When a slab cut parallel to the (0001) plane of MoRu2 (approx. thickness 13 Å, Fe instead of the outermost Ru) is calculated with r²SCAN, the DOS within ~0.2 eV of E_F is 1.220 states/eV per atom, the spin polarization around the Fermi energy is -53.65 % and the maximum local spin moment is 3.059 μB. We ran optPBE-vdW on Mn_Fe in iron trigallide [P4_2/mnm] (1-in-8 replacement) and found that its total spin moment per cell is 1.001 μB and its maximum local spin moment is 0.807 μB.